Computed values

When monoclinic palladium arsenide Pd$_{5}$As (space group C2/m, No. 12) (r2SCAN-relaxed structure, a < b < c) is calculated with HSE06 + Boltzmann transport with a constant mean free path (remark: the same calculation in r2SCAN missed its lab check), the ordinary weak-field Hall coefficient at 295 K (negative if electron-like) (averaged over directions) is -0.669 ×10⁻¹⁰ m³/C.
When the gas-phase dissociative ionization e⁻ + TaMeCl → TaCl + CH3⁺ + 2 e⁻ is calculated with B2GP-PLYP-D3(BJ)//ωB97X-D3(BJ) (remark: not checked against measurements; includes a large, rough spin-orbit shift; a ground state's spin is unsure; spin-contaminated), the thermochemical threshold energy at 0 K is 12.78 eV.
When Ti substituting for Al at the Σ5 (310)[001] symmetric tilt grain boundary in L1_2-Al$_{3}$Sc (Al substitutional site, 1.9 Å off the boundary plane, 1 solute/1.06 nm²) is calculated with DFT-r2SCAN (remark: not checked against measurements), the segregation energy from a substitutional site in bulk Al3Sc (negative if bound) is -0.42 eV.
We ran HSE06 on r2SCAN+rVV10 geometries on Gd-doped wurtzite GaN with Gd on 16.7% of cation sites ((0001) epitaxial film, +2% biaxial strain, alloy modeled by one Ga$_{40}$Gd$_{8}$N$_{48}$ SQS, polarization reversal of 48 formula units along the lowest path found without constraints) (remark: 4f levels left out) and found that its calculated band gap (at the transition state) is 2.6 eV.
When the reaction Mo(CO)6 → Mo(CO)5* + CO on non-crystalline TiO$_{2}$ with 4.1 surface OH groups per square nanometer (at a gas pressure of 10 Pa, in a 1.46 nm² simulation cell) is calculated with transition-state theory on ωB97M-V//r2SCAN+rVV10 (remark: r2SCAN+rVV10 missed its lab check on sticking probabilities; one patch of a glass that a learned potential made), the Arrhenius activation energy of the reaction from the adsorbed state (250 °C) is 1.29 eV, the log10 of the rate constant of the reaction from the adsorbed state in s⁻¹ (250 °C) is 0.3, the log10 of the reverse rate constant in s⁻¹ (250 °C) is 5.6 and the log10 of the reaction probability per collision (250 °C) is -10.5.
When arsenic replacing oxygen in monoclinic gallium sesquioxide (3-fold Ga-coordinated O site, mean distance 1.91 Å, total magnetic moment 1 μB for q = 0 and 0 μB for q = -1) is calculated with r2SCAN + one-dimensional multiphonon theory with HSE06 coupling (remark: one charge is never the lowest (negative U); such values missed their lab check badly, and real capture can be far faster), the direct multiphonon capture cross-section at 300 K (electron capture at charge 0) is 2.4e-15 cm².
We ran r2SCAN+rVV10 on TiF$_{4}$ on O-precovered Ru(0001) (quarter monolayer, hcp hollows, 2×2 periodicity) (adsorbed as the whole molecule, 0.99 per square nanometre) (remark: a bond of the surface opens) and found that its shortest bond from adsorbate F to surface Ru is 2.09 Å, its shortest bond from adsorbate Ti to surface O is 1.87 Å and its largest change in Ti-F bond length on adsorption is 0.230 Å.
We ran r2SCAN+rVV10 on the band of the N-H stretch of weakly hydrogen-bonded NH bonded to three Al (one mode per cell) at the reacting site after the step N-H* + SiMe3(NMe2) → N-SiMe3* + HNMe2 on NH$_{2}$/H-terminated AlN(10$\bar{1}$0) (one NH$_{2}$ on each surface Al, one H on each surface N) (0.9 nm² surface cell) (remark: not checked against measurements; the product may have lower forms) and found that its infrared intensity (per cell, field normal to the surface) is 8.4 km/mol.
We ran transition-state theory on rev-vdW-DF2//r2SCAN+rVV10 on the reaction N-H* + HfCp(NMe2)3 → N-Hf(C5H5)(NMe2)2* + HNMe2 (HfCp(NMe2)3 = (cyclopentadienyl)tris(dimethylamido)hafnium) on a-Si$_{3}$N$_{4}$ with 4.3 F/nm² and 4.3 NH/nm² (at a gas pressure of 10 Pa, in a 1.16 nm² simulation cell) (remark: this method missed its lab check on sticking probabilities; crowded by its periodic images; its edge-sharing tetrahedra may be unusually reactive; one patch of a glass that a learned potential made; other bonds change too; the slab has a lower form) and found that its log10 of the reverse rate constant in s⁻¹ (250 °C) is 4.8 and its log10 of the reaction probability per collision (250 °C) is -8.1.
We ran rev-vdW-DF2 on the band of the umbrella of SiH3 bonded to Ge (one mode per cell) at the reacting site after the step SiH4(g) → SiH3* + H* (at the two atoms of one dimer (bare Si and bare Ge)) on Si(001)-(2×1) slab with the remaining surface sites passivated by hydrogen (2.4 nm² surface cell) (remark: the product may have lower forms) and found that its harmonic wavenumber is 826 cm-1.
We ran r2SCAN+rVV10 on Er:Hf$_{0.5}$Zr$_{0.5}$O$_{2}$ in the antipolar Pbca phase, 18.8 cation% Er, with compensating V_O on 4.69% of O sites (unstressed, disorder represented by a single Hf$_{13}$Zr$_{13}$Er$_{6}$O$_{61}$ quasirandom cell) (remark: not checked against measurements; the antipolar phase is strongly distorted; a more distorted form of the stress-free antipolar phase is lower) and found that its shortest edge of the pseudocubic cell is 5.093 Å, its middle edge of the pseudocubic cell is 5.139 Å and its longest edge of the pseudocubic cell is 5.216 Å.
When SiH3SiH2 adsorbed on Ir(111) precovered with 11.6 F per nm² (1.03 nm² cell) is calculated with rev-vdW-DF2 (remark: a bond is so stretched that an adsorbate may be little more than its pieces), the net Bader charge on the adsorbate is 1.28 e, the work function change on adsorption is -1.27 eV and the highest harmonic wavenumber of the adsorbate is 2233 cm-1.
We ran r2SCAN+rVV10 on HfF$_{4}$ on the (100)-(2×1) face of diamond with one H per dimer atom (adsorbed as the whole molecule, 0.99 per square nanometre) and found that its shortest bond from adsorbate Hf to surface H is 2.65 Å and its largest change in Hf-F bond length on adsorption is 0.009 Å.
When an MFM capacitor at V = 0 (film: Pca21 Hf$_{0.5}$Zr$_{0.5}$O$_{2}$ (001), both electrodes: W (110)) (film thickness 8 cation layers, ordered cations, bcc W constrained to the film's in-plane lattice, abrupt junctions, one domain, P vs. cubic fluorite, top interface fully La-substituted in its last cation plane and deficient by 1/2 O per cation of that plane, P towards the substituted interface) is calculated with PBEsol with a finer k-mesh on r2SCAN+rVV10 geometries (remark: the same calculation in HSE06 missed its lab check), the electron barrier (interface that the polarization points away from) is 1.29 eV, the electron barrier (interface that the polarization points toward) is 1.35 eV, the hole barrier (interface that the polarization points away from) is 2.74 eV and the hole barrier (interface that the polarization points toward) is 2.68 eV.
When the reaction Zn* + ZrCl4(g) → [1 Zr in Zn's place, with 2 Cl adsorbed]* + ZnCl2(g) at a top Zn atom (originally bonded to 3 O) on bare (10$\bar{1}$0) surface of wurtzite ZnO (1.34 nm² supercell) is calculated with ωB97M-V//r2SCAN+rVV10 (remark: not checked against measurements), the reaction energy of the conversion is -3.14 eV.
We ran PBE0-D3(BJ)//ωB97X-D3(BJ) on the unimolecular gas-phase decomposition of Mo(O$_{2}$CH)$_{2}$ to Mo(O$_{2}$CH) + O$_{2}$CH (remark: not checked against measurements) and found that its bond dissociation energy at 0 K is 5.26 eV.